DFT results

1. methylated a-SiO2 representing SiOCH, with surface densities of 2.8 nm⁻² for Si-CH3 and 1.4 nm⁻² for OH, reaction O-[C3H9Si]* + HfCl4 → O-HfCl3* + [C3H9Si]Cl at a full inhibitor layer of (dimethylamino)trimethylsilane (bound by SiMe3(NMe2) + H* → SiC3H9* + C2H7N; 0.7 per nm²), slab cell with a surface area of 1.45 nm²: ωB97M-V//r2SCAN+rVV10 (remark: not checked against measurements; one patch of a glass that a learned potential made; the slab may have a lower form) transition-state energy (relative to the separated reactants) 0.76 eV, activation barrier (from the adsorbed state) 1.26 eV, reaction energy (from the separated reactants to the adsorbed products) -0.60 eV, reaction energy (from the separated reactants to the separated products) 0.00 eV
2. O₂Si-back-bonded Si dangling bond near the SiO2/Si(110) interface, 1.4 Å into the amorphous SiO2 from interface 1, total charge +1, reaction: Si-H + H in a bond of the channel → bare Si + H2: DFT-r2SCAN (remark: one path at one site in one model; the same calculation in HSE06 missed its lab check) energy of the initial state relative to the neutral dangling bond alone, H2 in the gas and a hole at the valence edge of Si -0.61 eV, energy of the transition state relative to the neutral dangling bond alone, H2 in the gas and a hole at the valence edge of Si 0.80 eV, energy of the final state relative to the neutral dangling bond alone, H2 in the gas and a hole at the valence edge of Si -0.36 eV
3. O adatom on Co(0001): RPBE (remark: the same calculation in r2SCAN+rVV10 missed its lab check on barriers) hopping diffusion barrier in the easiest direction 0.359 eV
4. amorphous InGaZnO_x (In/Ga/Zn molar ratio 3/1/2), O atom (bonded to 3 In at 2.08 to 2.10 Å), pristine structure from quench run 4: HSE06 on r2SCAN geometries (remark: such values missed their lab check; a learned potential made the glass) quadrupole coupling C_Q of ¹⁷O 5.24 MHz
5. rutile TiO2 with 1 Mg_Ti and 1 V_O per 8-f.u. cell, most stable configuration found, (101)-oriented film coherently strained on RuO2, P1 symmetry, axes of the ideal rutile cell, monodomain, 0 K, fixed strain: DFT (LDA) (remark: the same calculation in r2SCAN+rVV10 missed its lab check; for one orientation of the dopants; undoped rutile TiO2 comes out much too soft) permittivity between fields of ±1 MV/cm (normal to the film) 69.6, polarization induced by 1 MV/cm (normal to the film, in the stiffer sense) 5.99 μC/cm², energy density stored at 1 MV/cm (normal to the film, in the stiffer sense) 2.95 J/cm³
6. first transition state in the aqueous cleavage of the Si-N bond of Si(OH)2-NH in the ring Si(OH)2NH(SiH2NH)2 (a cluster model of silicon nitride) by HF with H3O⁺, 3 further explicit waters, etchant at 1 mol/L, its parts already together, associative path; at this point: Si-F forms: B3LYP-D4/C-PCM Si-N distance (bond to the leaving group) 1.869 Å, magnitude of the imaginary frequency 167 cm-1, Si-F distance (forming bond) 2.406 Å, angle between the forming bond and the bond to the leaving group 174 degrees
7. InGaZnO4 (amorphous, low density, 4.75 g/cm³), O atom (bonded to 1 In, 1 Ga and 1 Zn; 2.76 Å from the defect) at an O vacancy holding two H (charge 0; as two H on metals; the missing O was bonded to 2 In, 1 Ga and 1 Zn; nearest metals In at 2.0 Å, Ga at 2.3 Å, In at 2.5 Å, Zn at 2.5 Å and Zn at 3.4 Å): LAK on r2SCAN geometries (remark: such values missed their lab check; a learned potential made the glass) quadrupole coupling C_Q of ¹⁷O 4.68 MHz
8. gas-phase dissociative electron attachment e⁻ + HfCpMe → HfMe + Cp⁻: PBE0-D3(BJ)//ωB97X-D3(BJ) (remark: not checked against measurements) thermochemical threshold energy at 0 K 2.65 eV
9. antipolar orthorhombic (Pbca) HfO2 doped with 9.38 cat.% Si, stress-free, Hf29Si3O64 SQS supercell, one configuration: DFT (LDA) (remark: not checked against measurements; the polar phase is strongly distorted) energy relative to the polar Pca21 phase 32.8 meV per formula unit
10. wurtzite AlN (space group P63mc), interstitial C, charge +2, C3v symmetry, atom: the defect's C, with 1 N and 1 Al as neighbours: DFT-r2SCAN bond angle N-C-Al 180 degrees
11. a parallel bilayer of MoSe2 sliding from AbA BcB to AbA CaC stacking, under a vertical pressure of 4 GPa, sites lettered from the bottom, anions in capitals: optB86b-vdW (remark: the same calculation in r2SCAN+rVV10 missed its lab check; sensitive to the choice of valence shells) width of a shear domain wall (Frenkel-Kontorova model) 2.37 nm
12. aqueous cleavage of the Sn-O bond of Sn(OH)3-OGa(OH)2(H2O) (a cluster model of an oxide of In, Ga, Zn or Sn, such as IGZO or ITO) by oxalic acid, 3 extra explicit H2O, [etchant] = 1 M, incoming ligand coordinates to the metal first: LC-ωPBE-D3(BJ)/SMD//B3LYP-D4 (remark: this method missed its lab check; includes the metal's uptake of water; the metal may hold too few waters; forms with a further bridge, which can be much lower, were left out) Gibbs energy of the reactant complex relative to the separated reactants (25 °C) -39.1 kJ/mol, Gibbs energy of the first transition state relative to the separated reactants (Sn-O forms, 25 °C) -34.6 kJ/mol, Gibbs energy of the first intermediate relative to the separated reactants (with the bond whole and a new group other than water on the metal, 25 °C) -81.0 kJ/mol, Gibbs energy of the second transition state relative to the separated reactants (Sn-O forms, 25 °C) -32.0 kJ/mol, Gibbs energy of the second intermediate relative to the separated reactants (with the bond whole and a new group other than water on the metal, 25 °C) -114.2 kJ/mol, Gibbs energy of the third transition state relative to the separated reactants (Sn-O breaks, 25 °C) -66.9 kJ/mol
13. amorphous HfO2 with 6.7 OH/nm², reaction [C2H5S]* + Hf(NMe2)4 → NMe2* + [C2H5S]Hf(NMe2)3 (Hf(NMe2)4 = tetrakis(dimethylamido)hafnium) at a full inhibitor layer of ethanethiol (bound by EtSH + OH* → C2H5S* + H2O; 3.3 per nm²), less one molecule per cell,, slab cell with a surface area of 1.19 nm²: r2SCAN+rVV10 (remark: not checked against measurements; an unconfirmed saddle; one patch of a glass that a learned potential made) transition-state energy (relative to the separated reactants) -0.59 eV, activation barrier (from the adsorbed state) 0.66 eV
14. diamond cubic silicon, interstitial C atom, charge -1, spin 1/2, about Cs symmetry, nucleus: Si with 4 Si at 2.33 to 2.36 Å, 5.49 Å from the atom with the most spin, mean of 2 alike: DFT-HSE06 (remark: the isotropic part lacks core polarization) principal ²⁹Si hyperfine value (smallest in size) -19.8 MHz, principal ²⁹Si hyperfine value (middle in size) -19.8 MHz, principal ²⁹Si hyperfine value (largest in size) -22.2 MHz
15. ruthenium aluminide (RuAl) (space group Pm-3m), Ti diffusion by exchange with a vacancy, substitutional on the Al site, paired with V_Al: optB86b-vdW on r2SCAN geometries (remark: not checked against measurements; the vacancy wasn't relaxed in its final electronic state) solute-vacancy binding energy (positive if they attract) -0.07 eV
16. gas-phase dissociative ionization e⁻ + Mo(cod)(CO)2 → Mo(CO)2 + cod⁺ + 2 e⁻, cod: 1,5-cyclooctadiene: PBE0-D3(BJ)//ωB97X-D3(BJ) (remark: not checked against measurements; a ground state's spin is unsure) thermochemical threshold energy at 0 K 11.33 eV
17. gas-phase reaction NbCp(CO)4 → NbCp(CO)3 + CO: rev-vdW-DF2//PBE0-D3(BJ) (remark: not checked against measurements; a ground state's spin is unsure) reaction enthalpy at 298 K 219.3 kJ/mol
18. (10-14) surface of MgCl2, reaction Mg* + 2 Cl* + 2 CH3OH(g) → Mg vacancy + Mg(OCH3)2(g) + 2 HCl(g) at a top Mg atom (originally bonded to 5 Cl), A = 1.56 nm² per surface cell: RPBE//r2SCAN+rVV10 (remark: r2SCAN+rVV10 missed its lab check on which materials etch) overall reaction energy per atom removed 3.77 eV
19. amorphous In-Ga-Zn oxide (In:Ga:Zn = 10:1:1), In atom (bonded to 6 O; to 5 O without the defect; 3.55 Å from the defect) at interstitial H (charge -1; as a hydroxyl; nearest metals In at 2.6 Å, Zn at 2.6 Å, In at 2.7 Å, In at 2.8 Å and Zn at 2.9 Å): DFT-r2SCAN (remark: such values missed their lab check, which had only other elements; a learned potential made the glass; it may ionize in a larger cell; metals trap two of the electrons, and in HSE06 such forms are almost never as stable as charge +1; the sign means little, as η is near 1) quadrupole coupling C_Q of ¹¹⁵In 239 MHz, field-gradient asymmetry η 0.96
20. MoCl4(ads) on β-Mo2N(001) (Mo/N-term.): RPBE//rev-vdW-DF2 (remark: the same calculation in rev-vdW-DF2 missed its lab check) adsorption energy (negative if bound) -3.81 eV, formation energy (against Mo(s), HCl(g) and H2(g)) -4.50 eV
21. amorphous HfO2 film between (110)-oriented tungsten electrodes, Hf atom (bonded to 5 O at 2.05 to 2.20 Å and 1 W at 2.83 Å; 2.6 Å into the amorphous HfO2 from the electrode's outer plane) in a stack: LAK ΔSCF on r2SCAN geometries (remark: atoms' shifts narrowly missed their lab check; one small model of the interface; the stack has a lower, rebuilt form; the shift's zero is unsure by a few tenths of an eV; the frozen core made Hf's shifts 21% too large in test molecules) core-level Hf 4f binding-energy shift (relative to the mean line 3 to 5.5 Å from the metal in the amorphous HfO2) -1.05 eV
22. the reaction Ni(acac)2(g) + SiH3CH3(g) → NiSi(s) + 1/2 CH2CCHCCH(g) + 3/2 CH3CCH(g) + 4 CO(g) + 6 H2(g), acac: acetylacetonate: optB88-vdW//rev-vdW-DF2 (remark: this method missed its lab check, putting depositions too far uphill) electronic reaction energy 10.24 eV, reaction free energy with each gas at 1 bar (200 °C) 1.98 eV, reaction free energy with each gas at 1 bar (300 °C) 0.55 eV, reaction free energy with each gas at 1 bar (400 °C) -0.88 eV
23. lanthanum-doped wurtzite GaN (16.7% of cation sites), (0001) film, equibiaxial strain +3%, one SQS realization, cell contents Ga40La8N48: DFT-PBEsol (remark: not checked against measurements) longitudinal sound speed along c at open circuit 6.53 km/s
24. hydroxylated α-Al2O3 substrate, (0001) face, bridging OH site density 15.3 nm⁻², reaction O-H* + O-MoF5* → (O)2MoF4* + HF (later ligand exchange; following O-H* + MoF6 → O-MoF5* + HF; the grafted Mo is bonded to one O of the surface), lateral cell area of 1.37 nm²: ωB97M-V//r2SCAN+rVV10 (remark: not checked against measurements) reaction energy (to the separated products) 1.10 eV, reaction energy (to the separated products, at the best site found) 0.55 eV, reaction energy (to the adsorbed products, before desorption) 0.50 eV, desorption energy of the gaseous product 0.61 eV